compound & symmetry & case & theory & result \\
\hline
Co-Pd compound CoPd$_2$ & No. 63 & up-down-up-down spin configuration & DFT-r2SCAN & N(E) within ~0.4 eV of E$_F$ 1.000 states/eV per atom; largest on-site spin moment 2.145 μB; energy referenced to the solution from a parallel initial spin alignment 128.8 meV per Co atom \\
MoFeSr$_{2}$O$_{6}$ & P4/mmm & P4/mmm ordered phase, 33% dissimilar pairs & DFT-PBEsol & N(E) within ~0.4 eV of E$_F$ 0.379 states/eV per atom; electron spin polarization in an energy window around E$_F$ -18.10 %; largest on-site spin moment 2.978 μB \\
BaRuPtO$_6$ (barium ruthenium platinum oxide) & No. 149 & - & DFT-PBEsol & N(E) within ~0.4 eV of E$_F$ 0.442 states/eV per atom; electron spin polarization in an energy window around E$_F$ 38.52 %; largest on-site spin moment 1.236 μB \\
Cu2HgSnS4 & Aem2 & - & DFT-PBEsol & N(E) within ~0.4 eV of E$_F$ 0.257 states/eV per atom \\
Nb$_2$SnReSe$_8$ (niobium tin rhenium selenide) & No. 8 & [010] axis strained uniaxially by +1.5% & DFT (LDA) & N(E) within ~0.4 eV of E$_F$ 0.412 states/eV per atom \\
Hf3ZrPd4Ge4 & Cm & -1% uniaxial strain along [100] & DFT-PBEsol & N(E) within ~0.4 eV of E$_F$ 0.274 states/eV per atom; E$_{strain}$ 0.938 meV atom⁻¹; uniaxial tensile stress (negative in compression) -1.721 GPa \\
ordered PtS$_{0.2}$Se$_{1.6}$Te$_{0.2}$ & No. 156 & (0001)-plane biaxial strain: +2.25% & r2SCAN+rVV10 & N(E) within ~0.4 eV of E$_F$ 0.263 states/eV per atom \\
Hf$_3$TaSe$_8$ (hafnium tantalum selenide) & No. 164 & - & MS-B86bl & N(E) within ~0.4 eV of E$_F$ 0.236 states/eV per atom \\
AlIn & Pmma & - & GAM & N(E) within ~0.4 eV of E$_F$ 0.449 states/eV per atom \\
Pt-Ni compound Pt$_7$Ni & No. 225 & spin polarization neglected & AM05 & N(E) within ~0.4 eV of E$_F$ 1.645 states/eV per atom; energy with respect to the ferromagnetically initialized state 62.33 meV per Ni atom \\
Hf7AlC2N2 & Pmm2 & at 12 GPa & BEEF-vdW & N(E) within ~0.4 eV of E$_F$ 0.477 states/eV per atom \\
Pd$_2$Sb (palladium antimonide) & No. 36 & - & SOGGA & N(E) within ~0.4 eV of E$_F$ 0.274 states/eV per atom \\